Q: What does r2SCAN+rVV10 give for Sc-doped polar orthorhombic HfO₂ (Pca2₁) with Sc on 12.5% of cation sites and charge-compensating vacancies on 3.12% of O sites ((001) film at -2% biaxial strain, one quasi-random Hf28Sc4O62 cell, uniform polarization reversal with the polar and spacer layers swapping roles) (remark: not checked against measurements)?
A: The polarization switching barrier is 67.2 meV per formula unit, the energy difference between the reversed and initial states at fixed dopant positions is 36.8 meV per formula unit and the P_sp (half the switching charge along c) is 49.0 μC/cm2.

Task: estimate the r2SCAN+rVV10 result for Sc-doped polar orthorhombic HfO₂ (Pca2₁) with Sc on 6.25% of cation sites and charge-compensating vacancies on 1.56% of O sites ((111) film at -2% biaxial strain, one quasi-random Hf30Sc2O63 cell, uniform polarization reversal with oxygen crossing the cation planes, through Pbcm) (remark: not checked against measurements).
Answer: polarization switching barrier 149.7 meV per formula unit, energy difference between the reversed and initial states at fixed dopant positions 7.6 meV per formula unit, P_sp (half the switching charge along c) 66.5 μC/cm2 and spontaneous polarization along the film normal 39.6 μC/cm2

Task: estimate the DFT-LDA result for wurtzite GaN co-doped with Li (4.17% of cation sites) and Nb (4.17% of cation sites) (stress-free, one quasi-random Ga44Li2Nb2N48 cell, uniform polarization reversal through the layered hexagonal structure) (remark: not checked against measurements).
Answer: polarization switching barrier 375.5 meV per formula unit, energy difference between the reversed and initial states at fixed dopant positions 2.5 meV per formula unit and P_sp (half the switching charge along c) 134.5 μC/cm2

Task: estimate the DFT-LDA result for wurtzite AlN co-doped with Ca (8.33% of cation sites) and Ti (8.33% of cation sites) ((0001) film at -1% biaxial strain, one quasi-random Al40Ca4Ti4N48 cell, lowest unconstrained path found for polarization reversal in 48 formula units) (remark: not checked against measurements).
Answer: polarization switching barrier 86.6 meV per formula unit

Task: estimate the DFT-LDA result for polar orthorhombic (Pca21) ZrO2 with Sr on 6.25% of the cation sites and compensating vacancies on 3.12% of the O sites ((001) film at +2% biaxial strain, one quasi-random Zr30Sr2O62 cell, uniform polarization reversal with oxygen crossing the cation planes, through Pbcm) (remark: not checked against measurements).
Answer: polarization switching barrier 117.6 meV per formula unit, energy difference between the reversed and initial states at fixed dopant positions 0.0 meV per formula unit and P_sp (half the switching charge along c) 63.7 μC/cm2

Task: estimate the r2SCAN+rVV10 result for Ti-substituted Pca2₁ Hf₀.₅Zr₀.₅O₂, 12.5% of cation sites ((111) film at +2% biaxial strain, one quasi-random Hf14Zr14Ti4O64 cell, lowest unconstrained path found for polarization reversal in 32 formula units) (remark: not checked against measurements).
Answer: polarization switching barrier 25.3 meV per formula unit

Q: What does r²SCAN give for wurtzite GaN co-doped with Zn (12.5% of cation sites) and W (4.17% of cation sites) (stress-free, one quasi-random Ga40Zn6W2N48 cell, uniform polarization reversal through the layered hexagonal structure) (remark: not checked against measurements)?
A: The polarization switching barrier is 375.5 meV per formula unit, the energy difference between the reversed and initial states at fixed dopant positions is 4.4 meV per formula unit and the P_sp (half the switching charge along c) is 131.1 μC/cm2.

Task: estimate the r²SCAN result for the polar orthorhombic Pca21 phase of Hf₀.₅Zr₀.₅O₂ with selenium on 3.12% of the anion sites (stress-free, one quasi-random Hf16Zr16O62Se2 cell, uniform polarization reversal with the polar and spacer layers swapping roles) (remark: not checked against measurements).
Answer: polarization switching barrier 74.9 meV per formula unit, energy difference between the reversed and initial states at fixed dopant positions 43.0 meV per formula unit and P_sp (half the switching charge along c) 55.6 μC/cm2

Task: estimate the HSE06 on r2SCAN+rVV10 geometries result for wurtzite GaN co-doped with Li (12.5% of cation sites) and Ta (12.5% of cation sites) (stress-free, one quasi-random Ga36Li6Ta6N48 cell, uniform polarization reversal through the layered hexagonal structure) (remark: not checked against measurements).
Answer: polarization switching barrier 211.0 meV per formula unit

Q: What does HSE06 on r2SCAN+rVV10 geometries give for O-doped wurtzite AlN with O on 6.25% of anion sites and charge-compensating vacancies on 2.08% of cation sites ((0001) film at 0% biaxial strain, Al47N45O3 cell, uniform polarization reversal through the layered hexagonal structure) (remark: not checked against measurements)?
A: The polarization switching barrier is 402.0 meV per formula unit.

Task: estimate the HSE06 on r2SCAN+rVV10 geometries result for Ca-doped wurtzite ZnS with Ca on 4.17% of cation sites (stress-free, one quasi-random Zn46Ca2S48 cell, uniform polarization reversal through the layered hexagonal structure) (remark: not checked against measurements).
Answer: polarization switching barrier 307.6 meV per formula unit

Q: What does GGA-PBEsol give for polar orthorhombic (Pca21) Hf0.5Zr0.5O2 with Sr on 3.12% of the cation sites and compensating vacancies on 1.56% of the O sites ((111) film at -2% biaxial strain, one quasi-random Zr16Hf15SrO63 cell, uniform polarization reversal with the polar and spacer layers swapping roles) (remark: not checked against measurements)?
A: The polarization switching barrier is 43.9 meV per formula unit, the energy difference between the reversed and initial states at fixed dopant positions is 29.9 meV per formula unit and the P_sp (half the switching charge along c) is 51.4 μC/cm2.

Task: estimate the GGA-PBEsol result for wurtzite AlN with substitutional Mg on 6.25% of cations, charge-compensated by N vacancies on 2.08% of the N sublattice (stress-free, one quasi-random Al45Mg3N47 cell, uniform polarization reversal through the layered hexagonal structure) (remark: not checked against measurements).
Answer: polarization switching barrier 142.6 meV per formula unit and energy difference between the reversed and initial states at fixed dopant positions 2.5 meV per formula unit

Q: What does GGA-PBEsol give for polar orthorhombic (Pca21) ZrO₂ with Y on 3.12% of the cation sites and V on 3.12% of the cation sites (stress-free, one quasi-random Zr30YVO64 cell, lowest unconstrained path found for polarization reversal in 32 formula units) (remark: not checked against measurements)?
A: The polarization switching barrier is 17.4 meV per formula unit.

Q: What does r2SCAN+rVV10 give for layer-ordered lanthanum-substituted HfO₂ in the polar oIII phase (Pca2_1, 12.5 cat.% dopant filling consecutive cation planes in turn normal to a, compensated by V_O on 3.12% of the O sublattice) (stress-free, Hf28La4O62 cell, lowest unconstrained path found for polarization reversal in 32 formula units) (remark: not checked against measurements)?
A: The polarization switching barrier is 57.5 meV per formula unit.

Q: What does DFT-LDA give for the polar o-phase of Hf₀.₅Zr₀.₅O₂ (Pca2₁) ((101) film at +2% biaxial strain, one quasi-random Hf16Zr16O64 cell, lowest unconstrained path found for polarization reversal in 32 formula units) (remark: not checked against measurements; its saddle is one of uniform reversal)?
A: The polarization switching barrier is 38.1 meV per formula unit.